DFT results

compound, symmetry, system, observed, functional, remark, result
aluminum nitride (AlN), "F-43m, cubic", "(110) facet, thickness t = 6.2 Å", "AlN (P63mc): ionisation energy = 9.5 eV (air-exposed epitaxial film, unchanged after sputter and anneal, synchrotron ARUPS)", r²SCAN, -, ionization energy 5.98 eV
ordered Cs0.5Na1.5O, "C2/m, monoclinic", "(100) facet, thickness t = 13.4 Å", -, GGA-PBEsol, -, surface energy γ 0.24 J m⁻²
TiSnS4, "P2/m, monoclinic", "2D slab, 1-layer slab", -, LDA, doubtful: it includes the strain energy of another functional's geometry, formation energy per atom -0.85 eV atom⁻¹
MnFe2Co, P4mm, "(110) surface, 3.9 Å film", -, GGA-PBEsol, -, density of states N(E) averaged over approximately EF ± 0.2 eV 1.194 states/eV per atom; spin polarisation of the electronic states near the Fermi level -41.62 %; maximum local spin moment 3.519 μ_B